Computed values

According to DD-RSH-CAM, the Mo self-interstitial in rhombohedral MoS2 has a zero-phonon line for electron capture in charge state +2 of 0.88 eV, a Franck–Condon relaxation energy on electron trapping by the +2 charge state of 0.05 eV, an Eem (radiative e⁻ capture, initial charge +2) of 0.83 eV and a free-to-bound emission linewidth at 300 K (electron capture in charge state +2) of 0.11 eV.
According to PBE0, the Zr vacancy in ordered Hf0.5Zr0.5O2 (Pc) (long-range-ordered alloy) (remark: v_Zr can rearrange into a lower defect) has a metastable (-2/-3) charge transition level above the VBM of 2.47 eV and a metastable (-3/-4) charge transition level above the VBM of 2.17 eV.
At the DFT (r2SCAN) level, a (10-10)-oriented surface of h-WO3 (P6/mmm) (a half layer of WO termination above 2 O) shows a surface energy γ of 0.23 J m-2.
According to hybrid DFT (HSE06), a (001)-oriented surface of BiNbO4 (P-1) (O termination above Bi, from the bulk band edges) has an IP of 7.39 eV.